First-principles data

1. Li2PdO2 (space group Immm, No. 71), uniaxial strain ε = -0.75% along [010]: PBEsol speed of sound (longitudinal, polycrystalline) 5.755 km/s, polycrystalline shear wave velocity 3.075 km/s, θD from the mean sound velocity 471.1 K
2. NbMo2B6 (space group R-3m, No. 166): PBEsol speed of sound (longitudinal, polycrystalline) 8.528 km/s, polycrystalline shear wave velocity 4.797 km/s, θD from the mean sound velocity 769.4 K
3. Nb3W (space group Fm-3m): PBE speed of sound (longitudinal, polycrystalline) 4.904 km/s, polycrystalline shear wave velocity 2.098 km/s, θD from the mean sound velocity 272.2 K
4. sodium chloride (NaCl): LDA speed of sound (longitudinal, polycrystalline) 4.860 km/s, polycrystalline shear wave velocity 2.739 km/s, θD from the mean sound velocity 331.4 K [experimental value: longitudinal speed of sound = 4.6 km/s (halite), transverse speed of sound = 2.612 km/s (rock salt, 300 K, Hill average of measured single-crystal constants, ultrasonic pulse), Debye temperature = 278 K (NaCl type, 298 K, diffraction, X-ray Debye-Waller factors)]